formula, symmetry, functional, remark, ΔE_mix vs. Pm3̄m PtCu₃ and Pm3̄m NiCu₃ [meV/atom]
NiPtCu₆, "P4/mmm, #123", BEEF-vdW, doubtful: it includes the strain energy of another functional's geometry, 6.375